single interstitial Sn atom in a-TiO2, defect charge +2, energetically preferred site of each cell, arithmetic mean over cells by r2SCAN (remark: this method missed its lab check; a learned potential made the glass) -> separation of the tin atom from its closest neighbor 2.15 Å